Computed values

(-111)-oriented monoclinic ZrO2 after surface hydroxylation (4.5 × 10¹⁴ OH/cm² in bridging sites), surface O atom (bonded to H and 3 Zr; donating an H bond to Cl; 0.7 Å below the adsorbate-free surface's top heavy atom) beside intact adsorbed TaCl5, coverage 0.75 per nm²; r²SCAN+rVV10 (remark: a bond of the surface opens); oxygen–hydrogen bond length: 0.97 Å; O-Zr bond length (min): 2.24 Å; distance from O to its farthest bonded Zr neighbor: 2.42 Å; d(H···Cl) of the donated H-bond: 2.48 Å